r2SCAN+rVV10 gives polar o-ZrO2 with 12.5% of the cations replaced by Ga and 3.12% of the O sites left vacant as compensation (lattice-matched to the polar phase's (001) plane under +2% biaxial strain, own minimum-energy orientation, cation disorder from a single Zr28Ga4O62 SQS) (remark: the best-oriented polar phase is strongly distorted) a mean q_B(Ga) of 2.00 e, a mean q_B(Zr) of 2.68 e and a mean q_B(O) of -1.34 e.